DFT results

When the (001) surface plane of ZnAs₂ [P2₁/c, monoclinic] (3.9 Å thick layer) is calculated with HSE12, the ionization energy is 5.6 eV.
We ran TM on Cu₅NiSe₈ [F4̄3m, cubic] (remark: doubtful: it includes the strain energy of another functional's geometry) and found that its energy of formation is 0.0 eV/atom.
When Pd₆Au₅In [Immm, orthorhombic] is calculated with HSE06, the calculated band gap is 0.0 eV.
We ran r2SCAN on the (110) surface plane of YRhGe [Pnma, orthorhombic] (3.6 Å thick layer) and found that its mean distance to the nearest neighbour is 2.525 Å, its distance between the film's outermost nuclei is 3.073 Å and its shortest distance between two atoms is 2.376 Å.
We ran MACE-MPA-0 (machine-learned potential) on the neutral v_{Al} defect (site 2 of 2) in ordered Ga₀.₄Al₀.₆As [C2, monoclinic] (vs. pure elements, 40 atoms/cell) and found that its defect formation energy is 2.9 eV.
We ran vdW-DF-cx on MgNi4O8 [R-3m] and found that its largest spin moment on one atom is 1.490 μB.
When the Sb_{Se} defect (site 2 of 2) in Se₂S [P2₁, monoclinic] (substituted fraction x = 1/24) is calculated with rVV10, the net spin moment of the cell is 1 μB and the largest spin moment on one atom is 0.231 μB.
When the La_{Sc} defect (8-fold site) in Sc₄AgZnGa₂ [R3̄m, rhombohedral] (substituted fraction x = 1/16) is calculated with r2SCAN+D3(BJ), the substitution energy is 1.0 eV.
We ran r2SCAN on the (100) surface plane of Cs₂NiH₄ [I4/mmm, tetragonal] (15.2 Å thick layer) and found that its ionization energy is 2.9 eV.
We ran PBEsol on LaZnAs₂ [P4/nmm, tetragonal] and found that its bulk modulus is 73 GPa.
When the Al_{Ge} defect (next to 4 Sn) in SnGe₂ [I4̄m2, tetragonal] (substituted fraction x = 1/20) is calculated with r2SCAN+SOC (remark: doubtful: it includes the strain energy of another functional's geometry), the substitution energy is 0.4 eV.
When Si substituting for C in Hf2PbC [P63/mmc] (1 in 8) is calculated with r2SCAN, the lattice constant a is 3.417 Å, the lattice constant c is 14.61 Å, the mean distance from the doped site to its 6 nearest neighbours is 2.482 Å and the change in volume per atom is 3.029 %.
When Ta5MoN6 [P-6] is calculated with TM, the density of states within about 0.4 eV of the Fermi level is 0.301 states/eV per atom.
When the neutral Cᵢ defect in Pd₃AgZn [C2/m, monoclinic] (30-atom supercell) is calculated with r2SCAN, the density of states within about 0.4 eV of the Fermi level is 0.356 states/eV per atom.
When Rh3CoRu3Ti [Pmm2] is calculated with PBEsol, the net moment is 0.1 μB/atom.
We ran r2SCAN on Al substituting for B in Ga4BAs5 [R3m] (1 in 4) and found that its lattice constant a is 3.927 Å, its lattice constant c is 48.02 Å, its mean distance from the doped site to its 4 nearest neighbours is 2.499 Å and its change in volume per atom is 2.002 %.
When the neutral Acᵢ defect in AcIrCoO₆ [P312, trigonal] (27-atom supercell) is calculated with r2SCAN (remark: doubtful: the average over energy may be far from the value at the Fermi level itself, and can even change the other way), the density of states within about 0.4 eV of the Fermi level is 0.334 states/eV per atom.
When the neutral v_{Ni} defect (next to 4 Co, 5 Ge and 4 Ni) in CoNiGe [Pmc2₁, orthorhombic] (24-atom supercell) is calculated with HISS, the density of states within about 0.4 eV of the Fermi level is 0.329 states/eV per atom.
When the (110) surface plane of ScPdNiGa [F4̄3m, cubic] (4.3 Å thick layer) is calculated with PBEsol+DMFT, the largest lasting moment of a d shell in the paramagnet is 0.041 μB, the largest instantaneous moment of a d shell is 0.984 μB and the mass enhancement of the quasiparticles is 1.074.
When the neutral v_{Ta} defect in Ta₂W₃C₅ [P6̄m2, hexagonal] (40-atom supercell) is calculated with r2SCAN, the mean outward shift of the defect site's first shell of neighbours is 0.096 Å and the largest shift of a host atom is 0.157 Å.
When Ca₂YAu₃ [Cmmm, orthorhombic] is calculated with PET-OMAD-S (machine-learned potential), the bulk modulus is 63 GPa.
When the (110) surface plane of RbK₂H₂F [I4/mmm, tetragonal] (11.2 Å thick layer) is calculated with r2SCAN, the ionization energy is 3.8 eV.
We ran r2SCAN on the N_{O} defect in Cs₄RhO₄ [I4/m, tetragonal] (substituted fraction x = 1/16) (remark: not the ground state) and found that its calculated widest gap near the Fermi level is 0.505 eV and its calculated gap between filled and empty levels is 0.505 eV.
When the (010) surface plane of Ba₃TcO₆ [C2/m, monoclinic] (6.0 Å thick layer) is calculated with PBEsol, the work function is 2.3 eV.
We ran PBEsol on Sr₃Al₂SnGe [Imm2, orthorhombic] and found that its volume is 29 Å³/atom.
When the (110) surface plane of Ti₅Ru₄Rh [P4/mmm, tetragonal] (6.5 Å thick layer) is calculated with r2SCAN, the mean distance to the nearest neighbour is 2.591 Å, the distance between the film's outermost nuclei is 4.414 Å and the shortest distance between two atoms is 2.520 Å.
When the neutral v_{Se} defect (4-fold site) in SnZnSe₂ [Pmmn, orthorhombic] (vs. pure elements, 32 atoms/cell) is calculated with r2SCAN, the defect formation energy is 3.0 eV.
We ran PBEsol on a neutral H interstitial in Li5IrO4 [C2/m] (30-atom cell, from the pure elements) and found that its defect formation energy is 0.0 eV.
When Sr₄Ru₂CoNiSi₄ [I4̄2m, tetragonal] is calculated with r2SCAN, the energy of formation is -0.6 eV/atom.
When the (11-20) surface of CsScS2 [P63/mmc] (5.7 Å film) is calculated with PBEsol, the electron affinity is 2.5 eV.
When SrCaCdP₂ [Cmc2₁, orthorhombic] is calculated with LDA (remark: doubtful: it includes the strain energy of another functional's geometry), the energy of formation is -1.0 eV/atom.
When the Ge_{Cu} defect in rhombohedral perovskite LaCuO₃ (substituted fraction x = 1/8) is calculated with r2SCAN, the density of states within about 0.4 eV of the Fermi level is 0.262 states/eV per atom.